First-principles data

gaseous SeOCl, name: chlorooxoselenium
functional: ωB97M-V//ωB97X-D3(BJ)
Se 4p contribution to the orbital from which the electron is removed in vertical ionisation: 55 %
O 2p contribution to the orbital from which the electron is removed in vertical ionisation: 34 %
Cl 3p contribution to the orbital from which the electron is removed in vertical ionisation: 10 %
RMS radius of the orbital vacated by vertical ionization: 1.6 Å

gaseous Se(iPr), name: isopropylselenium
functional: ωB97M-V//ωB97X-D3(BJ)
Se 4p contribution to the orbital from which the electron is removed in vertical ionisation: 95 %
RMS radius of the orbital vacated by vertical ionization: 1.5 Å

gaseous Se(tBu)Cl, name: (tert-butyl)chloroselenium
functional: ωB97M-V//ωB97X-D3(BJ)
Se 4p contribution to the orbital from which the electron is removed in vertical ionisation: 81 %
Cl 3p contribution to the orbital from which the electron is removed in vertical ionisation: 15 %
RMS radius of the orbital vacated by vertical ionization: 1.6 Å

gaseous SeH(SiMe3), name: hydrido(trimethylsilyl)selenium
functional: ωB97M-V//ωB97X-D3(BJ)
Se 4p contribution to the orbital from which the electron is removed in vertical ionisation: 91 %
C 2p contribution to the orbital from which the electron is removed in vertical ionisation: 6 %
RMS radius of the orbital vacated by vertical ionization: 1.6 Å

gaseous SeH(OEt), name: ethoxohydridoselenium
functional: ωB97M-V//ωB97X-D3(BJ)
Se 4p contribution to the orbital from which the electron is removed in vertical ionisation: 88 %
O 2p contribution to the orbital from which the electron is removed in vertical ionisation: 8 %
RMS radius of the orbital vacated by vertical ionization: 1.5 Å

gaseous H2Se, name: hydrogen selenide
functional: ωB97M-V//ωB97X-D3(BJ)
Se 4p contribution to the orbital from which the electron is removed in vertical ionisation: 100 %
RMS radius of the orbital vacated by vertical ionization: 1.4 Å